Simulation summary

| Formula | System | Theory | Remark | ¹⁷O quadrupole coupling constant (C_Q) [MHz] | Electric-field-gradient (EFG) asymmetry η |
|---|---|---|---|---|---|
| low-density a-InGaZnO4 (ρ = 4.75 g/cm³) | O atom (bonded to 1 In, 1 Ga and 2 Zn at 1.90 to 2.23 Å), quenched structure 2, no defects | r2SCAN | such values missed their lab check; a learned potential made the glass | 1.97 | 0.87 |